Relaxed structures from a DFT study of Zr on B's site at the coherent twin boundary on (111) in BP (F-43m); a rotation twin

They can include metastable forms, forms that only their symmetry keeps from distorting, and reference structures, such as a clean host or a free molecule. Many lattices were held, and may come from another functional. Learned potentials proposed many of the starting structures, and made any amorphous part.

A periodic cell with the fault and a point defect at one site (167 B, 168 P and 1 Zr atoms, charge +1), relaxed in r2SCAN:
336
Lattice="9.6139 -5.5506 0 0 11.1011 0 0 0 36.678" pbc="T T T"
P 4.809 -2.776 1.934
P 8.014 -2.778 1.934
P 3.207 -0.001 1.936
P 6.412 -0.002 1.936
P 1.605 2.773 1.936
P 4.809 2.773 1.936
P 8.013 2.773 1.934
P 0.003 5.548 1.934
P 3.207 5.549 1.936
P 6.41 5.548 1.934
P 1.604 8.325 1.934
P 0.002 11.099 1.936
B 6.411 -3.702 2.586
B 1.605 -0.926 2.59
B 4.809 -0.926 2.59
B 8.015 -0.928 2.589
B 0.003 1.848 2.59
B 3.207 1.848 2.592
B 6.411 1.848 2.59
B 1.605 4.623 2.59
B 4.808 4.623 2.59
B 8.012 4.622 2.589
B 0.002 7.399 2.586
B 3.207 7.401 2.59
P 6.411 -3.702 4.544
P 0.002 7.399 4.544
P 1.604 -0.926 4.552
P 4.809 -0.926 4.552
P 8.015 -0.928 4.551
P 0.002 1.848 4.552
P 3.206 1.849 4.554
P 6.411 1.848 4.552
P 1.605 4.624 4.552
P 4.808 4.624 4.552
P 8.011 4.623 4.551
P 3.206 7.402 4.551
B 6.412 -1.854 5.201
B 3.207 -1.848 5.208
B 1.605 0.924 5.21
B 4.808 0.924 5.21
B 8.016 0.924 5.201
B 0.005 3.697 5.208
B 3.207 3.699 5.21
B 6.408 3.697 5.208
B 1.603 6.476 5.201
B 4.81 6.476 5.201
B 8.011 6.474 5.201
B 0.001 9.247 5.201
P 3.206 -1.851 7.171
P 6.414 -1.856 7.158
P 1.6 0.922 7.174
P 4.812 0.922 7.174
P 8.018 0.923 7.158
P 0.002 3.699 7.171
P 3.206 3.704 7.174
P 6.41 3.699 7.171
P 9.612 3.695 7.158
P 1.602 6.48 7.158
P 4.811 6.48 7.158
P 8.007 6.474 7.158
B 4.811 -2.773 7.821
B 8.015 -2.78 7.821
B 3.206 0.003 7.83
B 6.424 -0.009 7.81
B 1.607 2.772 7.83
B 4.805 2.772 7.83
B 8.011 2.77 7.821
B 9.602 5.541 7.81
B 0.005 5.55 7.821
B 3.206 5.565 7.81
B 6.407 5.55 7.821
B 1.601 8.328 7.821
P 4.814 -2.774 9.806
P 8.011 -2.782 9.806
P 3.206 -0.025 9.83
P 6.444 -0.02 9.784
P 1.582 2.787 9.83
P 4.829 2.787 9.83
P 8.014 2.768 9.806
P 9.581 5.53 9.784
P 0.006 5.554 9.806
P 3.206 5.589 9.784
P 6.406 5.554 9.806
P 1.597 8.327 9.806
B 6.418 -1.862 10.475
B 9.6 -1.843 10.482
B 1.542 0.889 10.461
B 4.869 0.889 10.461
B 8.026 0.923 10.475
B 6.424 3.708 10.482
B 9.607 3.688 10.475
B 3.205 3.771 10.461
B 1.597 6.487 10.475
B 4.814 6.487 10.475
B 7.999 6.474 10.475
B 3.205 9.234 10.482
Zr 3.205 1.85 12.217
P 6.454 -1.906 12.439
P 9.606 -1.846 12.437
P 1.197 0.69 12.414
P 5.213 0.691 12.415
P 8.082 0.915 12.439
P 9.57 3.644 12.439
P 6.418 3.705 12.437
P 3.205 4.168 12.415
P 1.576 6.541 12.439
P 4.833 6.541 12.439
P 7.942 6.466 12.439
P 3.205 9.242 12.437
B 6.409 -3.7 13.103
B 9.483 -3.688 13.117
B 4.862 -1.045 13.118
B 8.017 -0.928 13.1
B 6.541 1.863 13.117
B 8.007 4.623 13.099
B 1.526 4.733 13.117
B 4.884 4.733 13.117
B 0 7.4 13.103
B 3.205 7.406 13.1
B 1.548 10.056 13.118
P 3.204 1.851 14.942
P 6.409 -3.7 15.065
P 9.598 -3.7 15.067
P 4.814 -0.938 15.067
P 8.015 -0.927 15.063
P 6.425 1.851 15.067
P 1.595 4.639 15.067
P 4.815 4.639 15.067
P 8.008 4.624 15.063
P 0 7.401 15.065
P 3.205 7.405 15.063
P 1.595 10.163 15.067
B 8.005 -2.773 15.721
B 3.204 0.009 15.672
B 6.414 -0.002 15.712
B 9.609 0.005 15.721
B 1.609 2.772 15.672
B 4.8 2.772 15.672
B 8.017 2.777 15.721
B 9.609 5.548 15.712
B 3.205 5.557 15.712
B 6.413 5.555 15.721
B 1.6 8.32 15.721
B 4.808 8.321 15.722
P 3.204 0.004 17.649
P 1.604 2.775 17.648
P 4.804 2.775 17.648
P 8.01 -2.773 17.68
P -0.001 0.001 17.674
P 6.409 0.001 17.674
P 9.612 0.002 17.679
P 8.013 2.778 17.68
P 3.204 5.552 17.674
P 6.411 5.553 17.68
P 1.602 8.325 17.68
P 4.806 8.325 17.68
B 8.012 -4.624 18.328
B 3.204 -1.845 18.32
B 6.408 -1.848 18.328
B 1.604 0.928 18.311
B 4.804 0.928 18.311
B 8.01 0.927 18.328
B 0.003 3.7 18.319
B 3.204 3.698 18.311
B 6.405 3.7 18.319
B 1.602 6.476 18.328
B 4.806 6.476 18.328
B 0 9.253 18.328
P 8.012 -4.624 20.288
P 3.204 -1.846 20.284
P 6.408 -1.848 20.289
P 1.604 0.928 20.278
P 4.804 0.928 20.278
P 8.01 0.927 20.289
P 0.002 3.7 20.283
P 3.204 3.7 20.278
P 6.406 3.7 20.283
P 1.602 6.477 20.289
P 4.806 6.477 20.289
P 0 9.253 20.289
B 6.408 -3.699 20.939
B 1.602 -0.921 20.936
B 4.806 -0.922 20.936
B 8.012 -0.924 20.937
B 0.002 1.851 20.936
B 3.204 1.852 20.934
B 6.406 1.851 20.936
B 1.603 4.625 20.936
B 4.805 4.625 20.936
B 8.009 4.626 20.937
B -0.001 7.402 20.939
B 3.204 7.404 20.937
P 6.408 -3.699 22.9
P 1.602 -0.922 22.899
P 4.806 -0.922 22.899
P 8.012 -0.924 22.9
P 0.001 1.851 22.899
P 3.204 1.852 22.898
P 6.407 1.851 22.899
P 1.603 4.626 22.899
P 4.805 4.626 22.899
P 8.01 4.626 22.899
P -0.001 7.402 22.9
P 3.204 7.403 22.9
B 9.613 -5.549 23.551
B 4.806 -2.773 23.551
B 8.011 -2.774 23.551
B 3.204 0.002 23.551
B 6.409 0.001 23.551
B 1.602 2.776 23.551
B 4.806 2.776 23.551
B 8.01 2.776 23.551
B 0 5.552 23.551
B 3.204 5.552 23.551
B 6.408 5.552 23.551
B 1.602 8.328 23.551
P 4.806 -2.774 25.513
P 8.011 -2.774 25.512
P -0.001 0.001 25.512
P 3.204 0.002 25.512
P 6.409 0.001 25.512
P 1.602 2.776 25.512
P 4.806 2.776 25.512
P 8.011 2.776 25.512
P 0 5.551 25.512
P 3.204 5.552 25.512
P 6.408 5.551 25.512
P 1.602 8.328 25.513
B 8.011 -4.624 26.166
B 3.204 -1.848 26.166
B 6.409 -1.849 26.166
B 1.602 0.926 26.166
B 4.807 0.926 26.166
B 8.011 0.926 26.166
B 0 3.701 26.166
B 3.204 3.702 26.166
B 6.408 3.701 26.166
B 1.602 6.477 26.166
B 4.806 6.477 26.166
B -0.001 9.252 26.166
P 8.011 -4.625 28.151
P 3.204 -1.85 28.152
P 6.409 -1.85 28.151
P 1.602 0.926 28.151
P 4.807 0.926 28.152
P 8.011 0.926 28.151
P 0 3.701 28.151
P 3.204 3.701 28.151
P 6.409 3.701 28.151
P 1.602 6.476 28.151
P 4.807 6.476 28.151
P 0 9.252 28.151
B 4.807 -2.775 28.809
B 8.011 -2.775 28.809
B 0 0.001 28.809
B 3.204 0.001 28.809
B 6.409 0 28.809
B 1.602 2.776 28.809
B 4.807 2.776 28.809
B 8.011 2.776 28.809
B 0 5.551 28.809
B 3.204 5.551 28.809
B 6.409 5.551 28.809
B 1.602 8.326 28.809
P 4.807 -2.776 30.768
P 8.012 -2.776 30.768
P 0 0 30.768
P 3.205 -0.001 30.768
P 6.41 0 30.768
P 1.603 2.775 30.769
P 4.807 2.775 30.769
P 8.012 2.775 30.768
P 0 5.55 30.768
P 3.205 5.55 30.768
P 6.41 5.55 30.768
P 1.603 8.325 30.768
B 6.41 -3.701 31.421
B 1.603 -0.926 31.421
B 4.807 -0.926 31.421
B 8.012 -0.926 31.421
B 0.001 1.85 31.421
B 3.205 1.85 31.422
B 6.41 1.85 31.421
B 1.603 4.625 31.421
B 4.807 4.625 31.421
B 8.012 4.625 31.421
B 0 7.4 31.421
B 3.205 7.4 31.422
P 6.41 -3.702 33.383
P 1.603 -0.927 33.383
P 4.808 -0.927 33.383
P 8.013 -0.927 33.383
P 0.001 1.848 33.383
P 3.206 1.849 33.383
P 6.41 1.849 33.383
P 1.604 4.624 33.383
P 4.808 4.624 33.383
P 8.013 4.624 33.383
P 0.001 7.399 33.383
P 3.206 7.399 33.383
B 8.013 -4.627 34.036
B 3.206 -1.852 34.036
B 6.411 -1.852 34.037
B 1.604 0.923 34.037
B 4.808 0.923 34.037
B 8.013 0.923 34.036
B 0.002 3.699 34.036
B 3.206 3.699 34.037
B 6.41 3.699 34.036
B 1.604 6.474 34.036
B 4.808 6.474 34.037
B 0.001 9.249 34.037
P 3.206 -1.852 35.998
P 6.411 -1.852 35.998
P 1.604 0.923 35.998
P 4.809 0.923 35.998
P 8.013 0.923 35.998
P 0.002 3.698 35.997
P 3.206 3.698 35.998
P 6.41 3.698 35.998
P 1.604 6.474 35.998
P 4.808 6.474 35.998
P 8.013 6.473 35.998
P 0.001 9.249 35.998
B 4.809 -2.777 36.651
B 8.014 -2.778 36.651
B 3.207 -0.002 36.652
B 6.411 -0.002 36.652
B 1.605 2.773 36.652
B 4.809 2.773 36.652
B 8.013 2.773 36.651
B 0.002 5.548 36.651
B 3.207 5.549 36.653
B 6.411 5.548 36.651
B 1.604 8.324 36.651
B 0.002 11.099 36.652

A periodic cell with the fault and a point defect at one site (167 B, 168 P and 1 Zr atoms, charge +1), relaxed in r2SCAN:
336
Lattice="9.6139 -5.5506 0 0 11.1011 0 0 0 36.678" pbc="T T T"
P 4.819 -2.77 1.919
P 8.024 -2.769 1.918
P 0.011 0.006 1.92
P 3.216 0.006 1.92
P 6.42 0.006 1.92
P 1.613 2.781 1.92
P 4.818 2.781 1.92
P 8.022 2.782 1.918
P 0.011 5.558 1.919
P 3.216 5.556 1.92
P 6.421 5.556 1.918
P 1.614 8.333 1.918
B 6.424 -3.695 2.567
B 1.614 -0.918 2.572
B 4.819 -0.919 2.571
B 8.024 -0.918 2.57
B 0.012 1.857 2.572
B 3.217 1.857 2.572
B 6.421 1.857 2.571
B 1.614 4.632 2.571
B 4.819 4.632 2.571
B 8.024 4.632 2.572
B 0.012 7.41 2.567
B 3.217 7.408 2.57
P 6.429 -3.694 4.522
P 1.618 -0.916 4.532
P 4.823 -0.918 4.53
P 8.028 -0.916 4.527
P 0.016 1.859 4.532
P 3.22 1.859 4.53
P 6.426 1.86 4.53
P 1.617 4.635 4.529
P 4.824 4.635 4.53
P 8.028 4.635 4.531
P 0.016 7.414 4.522
P 3.221 7.41 4.527
B 8.029 -4.617 5.186
B 3.22 -1.842 5.183
B 6.428 -1.847 5.174
B 1.619 0.934 5.184
B 4.824 0.934 5.181
B 8.034 0.938 5.174
B 0.015 3.71 5.183
B 3.221 3.71 5.18
B 6.427 3.71 5.183
B 1.614 6.49 5.174
B 4.829 6.488 5.174
B 0.016 9.262 5.186
P 8.034 -4.617 7.147
P 3.222 -1.841 7.141
P 6.434 -1.849 7.127
P 1.621 0.936 7.142
P 4.831 0.93 7.137
P 8.043 0.938 7.128
P 0.017 3.711 7.141
P 3.222 3.718 7.137
P 6.431 3.713 7.142
P 1.616 6.497 7.127
P 4.834 6.496 7.127
P 0.018 9.266 7.147
B 4.829 -2.76 7.795
B 8.033 -2.769 7.8
B 0.023 0.013 7.81
B 3.223 0.007 7.793
B 6.453 -0.003 7.756
B 1.618 2.787 7.793
B 4.828 2.787 7.788
B 8.032 2.786 7.8
B 0.024 5.562 7.795
B 3.225 5.59 7.756
B 6.429 5.563 7.8
B 1.618 8.341 7.8
P 6.471 -0.014 9.715
P 3.223 5.611 9.715
P 4.83 -2.762 9.784
P 8.034 -2.774 9.788
P 0.037 0.021 9.803
P 3.221 0.001 9.775
P 1.612 2.789 9.775
P 4.828 2.787 9.772
P 8.037 2.789 9.788
P 0.023 5.563 9.784
P 6.434 5.565 9.788
P 1.615 8.344 9.788
B 4.868 0.894 10.328
B 3.209 3.769 10.327
B 6.435 -1.851 10.447
B 8.036 0.935 10.441
B 6.424 3.709 10.436
B 1.615 6.498 10.447
B 4.828 6.492 10.441
B 8.041 -4.62 10.462
B 3.222 -1.845 10.453
B 1.647 0.951 10.48
B 0.014 3.713 10.453
B 0.019 9.273 10.462
P 5.099 0.629 12.204
P 3.095 4.1 12.204
P 8.046 -4.632 12.427
P 6.455 -1.911 12.422
P 9.61 -1.845 12.419
P 8.058 0.927 12.411
P 6.413 3.702 12.391
P 1.573 6.545 12.422
P 4.832 6.514 12.411
P 3.208 9.244 12.419
P 0.012 9.284 12.427
P 1.704 0.983 12.464
B 6.452 -3.726 13.083
B 4.852 -1.05 13.089
B 1.628 -0.893 13.095
B 8.016 -0.928 13.084
B 6.461 1.813 13.052
B 0.041 1.856 13.095
B 8.018 4.629 13.089
B 1.517 4.726 13.089
B 4.801 4.688 13.052
B 0 7.45 13.083
B 3.205 7.406 13.084
Zr 3.923 2.265 13.385
P 9.586 -3.709 15.064
P 4.799 -0.949 15.063
P 7.999 -0.942 15.052
P 6.389 1.812 15.059
P 9.592 1.844 15.052
P 1.578 4.629 15.062
P 4.765 4.626 15.058
P 7.996 4.616 15.051
P 3.185 7.397 15.052
P 6.394 7.384 15.052
P 1.582 10.155 15.064
P 3.069 1.771 15.504
B 7.987 -2.79 15.72
B 6.393 -0.029 15.719
B 9.587 -0.005 15.719
B 7.988 2.772 15.71
B 6.395 5.531 15.71
B 9.597 5.54 15.718
B 3.172 5.55 15.719
B 1.578 8.311 15.72
B 4.79 8.304 15.719
B 3.178 -0.112 15.816
B 1.494 2.807 15.816
B 4.78 2.759 15.785
P 7.984 -2.787 17.689
P 6.388 -0.018 17.687
P 9.586 -0.01 17.689
P 4.793 2.767 17.727
P 7.984 2.762 17.682
P 3.179 5.54 17.687
P 6.385 5.533 17.682
P 9.59 5.536 17.684
P 1.578 8.307 17.689
P 4.785 8.306 17.69
P 3.182 -0.068 17.754
P 1.533 2.789 17.754
B 6.383 -1.867 18.341
B 7.986 0.914 18.338
B 9.59 3.686 18.335
B 1.575 6.461 18.341
B 4.786 6.458 18.338
B 7.988 6.461 18.335
B 9.56 -1.847 18.381
B 1.573 0.907 18.353
B 4.786 0.899 18.351
B 3.173 3.694 18.351
B 6.394 3.691 18.354
B 3.181 9.201 18.382
P 6.386 -1.863 20.305
P 9.577 -1.855 20.327
P 1.577 0.91 20.312
P 4.788 0.91 20.312
P 7.989 0.914 20.304
P 3.183 3.691 20.312
P 6.392 3.69 20.313
P 9.591 3.687 20.3
P 1.58 6.461 20.305
P 4.786 6.46 20.304
P 7.989 6.462 20.3
P 3.183 9.22 20.327
B 9.588 -3.712 20.959
B 4.785 -0.943 20.96
B 7.981 -0.932 20.968
B 3.183 1.837 20.955
B 6.39 1.838 20.958
B 9.592 1.838 20.953
B 1.577 4.614 20.96
B 4.788 4.613 20.958
B 7.993 4.614 20.957
B 3.184 7.376 20.968
B 6.388 7.387 20.953
B 1.58 10.159 20.959
P 9.594 -3.712 22.918
P 4.789 -0.937 22.92
P 7.988 -0.933 22.923
P 3.186 1.839 22.917
P 6.392 1.839 22.919
P 9.596 1.839 22.915
P 1.584 4.615 22.92
P 4.79 4.615 22.919
P 7.995 4.615 22.917
P 3.187 7.383 22.923
P 6.391 7.389 22.915
P 1.583 10.163 22.918
B 7.992 -2.785 23.567
B 3.187 -0.012 23.566
B 6.389 -0.009 23.572
B 9.595 -0.01 23.568
B 1.584 2.764 23.566
B 4.79 2.764 23.567
B 7.995 2.765 23.566
B 3.187 5.537 23.572
B 6.393 5.54 23.567
B 9.596 5.54 23.569
B 1.585 8.313 23.567
B 4.79 8.313 23.568
P 7.997 -2.784 25.526
P 3.191 -0.009 25.525
P 6.395 -0.008 25.528
P 9.6 -0.008 25.526
P 1.589 2.767 25.525
P 4.793 2.767 25.525
P 7.999 2.767 25.525
P 3.191 5.54 25.528
P 6.396 5.542 25.525
P 9.6 5.542 25.526
P 1.589 8.317 25.526
P 4.794 8.317 25.526
B 6.396 -1.858 26.177
B 9.601 -1.858 26.176
B 1.589 0.917 26.177
B 4.793 0.917 26.178
B 7.999 0.918 26.177
B 3.192 3.691 26.178
B 6.397 3.692 26.176
B 9.601 3.692 26.177
B 1.59 6.467 26.177
B 4.794 6.467 26.177
B 7.999 6.468 26.177
B 3.192 9.242 26.176
P 6.401 -1.856 28.159
P 9.606 -1.856 28.159
P 1.594 0.92 28.159
P 4.799 0.92 28.16
P 8.004 0.92 28.159
P 3.197 3.694 28.159
P 6.401 3.695 28.159
P 9.606 3.695 28.159
P 1.594 6.47 28.159
P 4.799 6.47 28.159
P 8.004 6.47 28.159
P 3.197 9.245 28.159
B 8.004 -2.78 28.814
B 3.197 -0.005 28.814
B 6.402 -0.005 28.814
B 9.607 -0.005 28.814
B 1.595 2.77 28.814
B 4.8 2.77 28.815
B 8.005 2.771 28.814
B 3.198 5.545 28.814
B 6.402 5.546 28.814
B 9.607 5.546 28.814
B 1.595 8.321 28.814
B 4.8 8.321 28.814
P 8.008 -2.778 30.77
P 3.202 -0.003 30.77
P 6.406 -0.003 30.77
P 9.611 -0.002 30.77
P 1.599 2.773 30.77
P 4.804 2.773 30.77
P 8.009 2.773 30.77
P 3.202 5.548 30.77
P 6.406 5.548 30.77
P 9.611 5.548 30.77
P 1.599 8.324 30.77
P 4.804 8.323 30.77
B 9.612 -3.702 31.42
B 4.805 -0.927 31.42
B 8.01 -0.927 31.42
B 3.202 1.848 31.421
B 6.407 1.848 31.42
B 9.612 1.848 31.42
B 1.6 4.624 31.42
B 4.805 4.624 31.421
B 8.009 4.624 31.42
B 3.202 7.399 31.42
B 6.407 7.399 31.421
B 1.6 10.174 31.421
P 6.411 -3.7 33.379
P 1.604 -0.924 33.379
P 4.809 -0.925 33.379
P 8.013 -0.925 33.379
P 0.002 1.851 33.379
P 3.206 1.851 33.379
P 6.411 1.851 33.379
P 1.604 4.626 33.379
P 4.809 4.626 33.379
P 8.013 4.626 33.379
P 0.002 7.401 33.379
P 3.206 7.401 33.379
B 8.014 -4.624 34.03
B 3.208 -1.849 34.029
B 6.412 -1.849 34.03
B 1.605 0.926 34.03
B 4.81 0.926 34.03
B 8.014 0.926 34.03
B 0.003 3.702 34.029
B 3.207 3.701 34.03
B 6.412 3.701 34.029
B 1.605 6.477 34.03
B 4.81 6.477 34.03
B 0.003 9.252 34.03
P 8.018 -4.622 35.988
P 3.212 -1.847 35.987
P 6.416 -1.847 35.988
P 1.609 0.928 35.988
P 4.813 0.928 35.988
P 8.018 0.929 35.988
P 0.007 3.704 35.987
P 3.211 3.704 35.988
P 6.415 3.703 35.987
P 1.609 6.479 35.988
P 4.813 6.479 35.988
P 0.007 9.255 35.988
B 4.815 -2.771 36.639
B 8.02 -2.771 36.638
B 0.007 0.004 36.64
B 3.212 0.004 36.64
B 6.417 0.004 36.639
B 1.61 2.779 36.64
B 4.814 2.779 36.639
B 8.019 2.78 36.638
B 0.008 5.555 36.639
B 3.212 5.554 36.639
B 6.417 5.554 36.638
B 1.61 8.331 36.638

A periodic cell with the fault and a point defect at one site (167 B, 168 P and 1 Zr atoms, charge +1), relaxed in r2SCAN:
336
Lattice="9.6139 -5.5506 0 0 11.1011 0 0 0 36.678" pbc="T T T"
P 9.603 -5.544 1.919
P 4.795 -2.768 1.917
P 8.001 -2.768 1.918
P 3.194 0.006 1.92
P 6.398 0.006 1.92
P 9.602 0.005 1.918
P 1.591 2.781 1.919
P 4.796 2.781 1.92
P 7.999 2.781 1.917
P 3.194 5.557 1.919
P 6.398 5.558 1.918
P 1.59 8.332 1.918
B 6.397 -3.691 2.566
B 9.602 -3.693 2.571
B 1.591 -0.919 2.571
B 4.795 -0.918 2.572
B 8 -0.918 2.572
B 3.193 1.857 2.571
B 6.398 1.857 2.572
B 9.6 1.856 2.566
B 1.59 4.632 2.571
B 4.796 4.632 2.571
B 7.999 4.632 2.569
B 3.192 7.408 2.569
P 6.393 -3.687 4.522
P 9.597 -3.691 4.53
P 4.792 -0.916 4.532
P 7.995 -0.916 4.531
P 3.189 1.859 4.53
P 6.393 1.859 4.532
P 9.594 1.857 4.522
P 1.586 4.635 4.53
P 4.793 4.636 4.53
P 7.995 4.635 4.527
P 3.188 7.411 4.527
P 1.586 10.183 4.53
B 7.989 -4.613 5.174
B 3.189 -1.842 5.183
B 6.393 -1.839 5.186
B 9.597 -1.84 5.184
B 1.586 0.934 5.181
B 4.791 0.935 5.184
B 7.994 0.933 5.186
B 3.189 3.711 5.181
B 6.394 3.71 5.183
B 9.595 3.704 5.174
B 1.58 6.489 5.174
B 4.795 6.49 5.174
P 3.187 -1.841 7.141
P 6.391 -1.835 7.147
P 9.592 -1.838 7.142
P 1.578 0.931 7.137
P 4.788 0.936 7.142
P 7.989 0.933 7.148
P 3.188 3.718 7.137
P 6.392 3.711 7.141
P 9.589 3.701 7.128
P 1.575 6.496 7.128
P 4.794 6.497 7.128
P 7.981 6.489 7.128
B 4.791 -2.76 7.8
B 7.991 -2.764 7.8
B 3.187 0.007 7.793
B 6.387 0.013 7.811
B 9.594 0.012 7.8
B 1.581 2.787 7.788
B 4.792 2.787 7.793
B 7.991 2.782 7.801
B 9.57 5.548 7.757
B 3.185 5.59 7.757
B 6.385 5.562 7.795
B 1.581 8.341 7.795
P 9.553 5.537 9.715
P 3.187 5.611 9.716
P 4.795 -2.757 9.788
P 7.987 -2.762 9.788
P 3.188 0.001 9.775
P 6.373 0.021 9.803
P 9.59 0.015 9.788
P 1.581 2.788 9.772
P 4.798 2.789 9.775
P 7.99 2.777 9.789
P 6.387 5.563 9.784
P 1.58 8.339 9.784
B 1.541 0.894 10.328
B 3.201 3.769 10.328
B 9.599 -1.842 10.436
B 9.588 3.7 10.447
B 1.581 6.492 10.441
B 4.795 6.498 10.447
B 7.987 6.486 10.441
B 6.39 -1.828 10.462
B 7.983 0.931 10.462
B 4.763 0.951 10.48
B 6.396 3.713 10.453
B 3.187 9.257 10.453
P 1.312 0.63 12.204
P 3.315 4.1 12.204
P 6.398 -1.817 12.427
P 9.611 -1.849 12.391
P 7.978 0.918 12.427
P 9.569 3.64 12.422
P 6.414 3.705 12.419
P 1.578 6.514 12.411
P 4.837 6.545 12.422
P 7.967 6.477 12.411
P 3.202 9.244 12.419
P 4.707 0.983 12.464
B 6.411 -3.651 13.083
B 9.563 -3.737 13.051
B 4.782 -0.893 13.094
B 8.005 -0.922 13.088
B 9.572 1.824 13.083
B 6.369 1.856 13.094
B 8.008 4.623 13.084
B 1.608 4.688 13.051
B 4.893 4.726 13.089
B 3.205 7.406 13.084
B 1.558 10.052 13.089
Zr 2.487 2.265 13.384
P 6.432 -3.706 15.052
P 4.828 -0.946 15.064
P 8.028 -0.935 15.051
P 0.021 1.812 15.058
P 6.438 1.842 15.063
P 1.646 4.627 15.058
P 4.833 4.63 15.062
P 8.025 4.609 15.052
P 0.016 7.384 15.052
P 3.226 7.398 15.052
P 1.612 10.152 15.062
P 3.341 1.772 15.504
B 4.832 -2.79 15.72
B 8.036 -2.779 15.709
B 6.427 -0.01 15.717
B 8.037 2.761 15.72
B 0.015 5.531 15.709
B 6.437 5.545 15.718
B 3.238 5.55 15.718
B 1.621 8.305 15.718
B 0.017 11.072 15.718
B 3.232 -0.111 15.815
B 1.629 2.76 15.784
B 4.917 2.807 15.815
P 8.04 -2.789 17.681
P 6.434 -0.014 17.683
P 1.617 2.767 17.726
P 8.041 2.764 17.688
P 0.026 5.533 17.681
P 3.231 5.541 17.686
P 6.438 5.541 17.688
P 1.626 8.306 17.688
P 4.832 8.307 17.688
P 0.022 11.084 17.686
P 3.228 -0.068 17.753
P 4.878 2.789 17.753
B 8.038 -4.636 18.337
B 6.434 -1.865 18.333
B 8.036 0.911 18.334
B 3.238 3.694 18.35
B 1.625 6.458 18.337
B 4.835 6.461 18.34
B 0.027 9.234 18.34
B 1.624 0.9 18.35
B 4.837 0.908 18.352
B 0.016 3.691 18.353
B 6.464 3.704 18.381
B 3.229 9.202 18.381
P 8.035 -4.636 20.302
P 6.433 -1.864 20.299
P 1.622 0.91 20.31
P 4.833 0.91 20.31
P 8.035 0.912 20.299
P 0.018 3.69 20.311
P 3.228 3.691 20.31
P 6.447 3.696 20.326
P 1.624 6.461 20.302
P 4.83 6.462 20.304
P 0.024 9.238 20.304
P 3.227 9.22 20.326
B 6.432 -3.713 20.952
B 4.83 -0.942 20.957
B 8.03 -0.936 20.955
B 0.02 1.839 20.957
B 3.227 1.837 20.954
B 6.436 1.839 20.957
B 1.623 4.614 20.957
B 4.833 4.614 20.959
B 8.043 4.619 20.966
B 0.022 7.388 20.952
B 3.226 7.377 20.966
B 1.625 10.159 20.959
P 6.428 -3.711 22.913
P 1.621 -0.936 22.918
P 4.828 -0.937 22.916
P 8.029 -0.935 22.915
P 0.018 1.84 22.917
P 3.224 1.84 22.915
P 6.43 1.839 22.916
P 1.621 4.615 22.916
P 4.826 4.616 22.918
P 8.036 4.618 22.922
P 0.019 7.39 22.913
P 3.223 7.384 22.922
B 8.029 -2.785 23.564
B 0.021 -0.009 23.57
B 3.224 -0.011 23.564
B 6.428 -0.01 23.567
B 1.62 2.765 23.564
B 4.826 2.765 23.564
B 8.031 2.766 23.565
B 0.017 5.541 23.564
B 3.223 5.537 23.57
B 6.429 5.541 23.566
B 1.62 8.314 23.566
B 4.825 8.314 23.565
P 4.822 -2.784 25.523
P 8.026 -2.783 25.523
P 0.016 -0.007 25.526
P 3.22 -0.008 25.523
P 6.424 -0.008 25.524
P 1.617 2.767 25.523
P 4.822 2.767 25.523
P 8.027 2.767 25.523
P 0.014 5.543 25.523
P 3.219 5.541 25.526
P 6.424 5.543 25.524
P 1.616 8.317 25.524
B 8.025 -4.633 26.175
B 3.218 -1.858 26.174
B 6.423 -1.858 26.175
B 1.617 0.918 26.175
B 4.821 0.917 26.174
B 8.025 0.918 26.175
B 0.014 3.693 26.174
B 3.218 3.692 26.175
B 6.423 3.693 26.174
B 1.616 6.468 26.175
B 4.821 6.468 26.175
B 0.014 9.244 26.175
P 8.02 -4.63 28.157
P 3.214 -1.855 28.157
P 6.418 -1.855 28.157
P 1.612 0.92 28.157
P 4.816 0.92 28.156
P 8.021 0.92 28.157
P 0.009 3.695 28.156
P 3.214 3.695 28.157
P 6.418 3.695 28.157
P 1.611 6.471 28.157
P 4.816 6.471 28.157
P 0.009 9.246 28.157
B 4.815 -2.78 28.812
B 8.02 -2.78 28.812
B 0.008 -0.004 28.812
B 3.213 -0.005 28.812
B 6.418 -0.005 28.812
B 1.61 2.771 28.812
B 4.815 2.77 28.812
B 8.02 2.771 28.812
B 0.008 5.546 28.812
B 3.213 5.546 28.812
B 6.418 5.546 28.812
B 1.611 8.321 28.812
P 4.811 -2.778 30.768
P 8.015 -2.778 30.768
P 0.004 -0.002 30.768
P 3.209 -0.002 30.768
P 6.413 -0.002 30.768
P 1.606 2.773 30.768
P 4.811 2.773 30.768
P 8.015 2.773 30.768
P 0.004 5.548 30.768
P 3.208 5.548 30.768
P 6.413 5.548 30.768
P 1.606 8.324 30.768
B 6.412 -3.702 31.419
B 1.605 -0.927 31.419
B 4.81 -0.927 31.419
B 8.015 -0.927 31.418
B 0.003 1.848 31.419
B 3.208 1.848 31.419
B 6.412 1.848 31.419
B 1.605 4.624 31.419
B 4.81 4.624 31.418
B 8.015 4.624 31.418
B 0.003 7.399 31.419
B 3.208 7.399 31.418
P 6.408 -3.7 33.377
P 9.613 -3.7 33.377
P 1.601 -0.924 33.377
P 4.806 -0.924 33.377
P 8.01 -0.925 33.377
P 3.203 1.851 33.377
P 6.408 1.851 33.377
P 9.612 1.851 33.377
P 1.601 4.626 33.377
P 4.805 4.626 33.377
P 8.01 4.626 33.377
P 3.203 7.401 33.377
B 8.009 -4.624 34.028
B 3.202 -1.849 34.028
B 6.407 -1.849 34.028
B 9.612 -1.849 34.028
B 1.6 0.926 34.028
B 4.805 0.926 34.029
B 8.009 0.926 34.028
B 3.203 3.701 34.029
B 6.407 3.701 34.028
B 9.612 3.702 34.028
B 1.6 6.477 34.028
B 4.805 6.477 34.028
P 8.006 -4.622 35.987
P 3.198 -1.847 35.986
P 6.403 -1.847 35.987
P 9.608 -1.847 35.986
P 1.596 0.928 35.987
P 4.801 0.928 35.987
P 8.005 0.928 35.987
P 3.199 3.704 35.987
P 6.403 3.704 35.986
P 9.607 3.704 35.987
P 1.596 6.479 35.987
P 4.8 6.479 35.987
B 9.607 -5.547 36.639
B 4.8 -2.771 36.637
B 8.005 -2.771 36.638
B 3.198 0.004 36.639
B 6.402 0.004 36.639
B 9.607 0.003 36.638
B 1.596 2.779 36.638
B 4.8 2.779 36.639
B 8.004 2.779 36.637
B 3.198 5.554 36.639
B 6.402 5.555 36.638
B 1.595 8.33 36.638
